DFT results

According to r2SCAN meta-GGA, Cl occupying the oxygen site in underdense a-InGaZnO4 (ρ = 4.75 g cm⁻³) (charge +1, as a chloride ion, with Cl bonded to Zn at 2.41 Å, Zn at 2.60 Å, In at 2.61 Å) (remark: a learned potential made the glass) has a highest local vibrational mode frequency of the defect (harmonic, frozen host) of 265 1/cm and a net charge on that Cl (Bader partitioning) of -0.66 e.
At the r2SCAN meta-GGA level, F occupying the oxygen site in a-Ga2O3 (charge -1, as a fluoride ion, with two electrons trapped near it, with F bonded to Ga at 1.98 Å, Ga at 1.98 Å) (remark: a learned potential made the glass) shows a highest local vibrational mode frequency of the defect (harmonic, frozen host) of 405 1/cm and a net charge on that F (Bader partitioning) of -0.81 e.